{"compound": "Ta2CN", "space_group": "Cm", "method": "MACE-MPA-0 (machine-learned potential)", "energy relative to the Imm2 order with 62% unlike pairs [meV/atom]": -3.161}